DFT results

Crystal & Symmetry & Theory & Maximum atomic magnetic moment μ_max [μ_B] & μ_0M_s [T] & Energy advantage of parallel spin alignment over the best alternative arrangement [meV per magnetic atom] \\
\hline
CaMnI4 & #12 & r2SCAN+rVV10 & 4.57 & 0.00 & -2 \\